DFT results

Ni2Al2O5 in Pmma by r2SCAN+U+rVV10 => E_form -2.42 eV atom⁻¹
KCuO₂ in Fd-3m by r2SCAN+U => bulk elastic modulus 111 GPa
Ta₄H₃ in I-43d by r2SCAN, harmonic => lowest Γ-point optical phonon frequency (r2SCAN, negative if imaginary) 118 cm⁻¹, highest q = 0 phonon frequency from the analytic part of the r2SCAN dynamical matrix 1442 cm⁻¹, lowest phonon frequency at cell-doubling wave vectors from r2SCAN (negative values denote imaginary modes) 80 cm⁻¹, r²SCAN minimum phonon frequency (negative if imaginary, otherwise set to 0) 0 cm⁻¹, highest r2SCAN phonon frequency 1455 cm⁻¹, r²SCAN mean phonon frequency 647 cm⁻¹
(11-20) NiAs-type VTe surface by r2SCAN+rVV10 => γ_surf 1.22 J/m2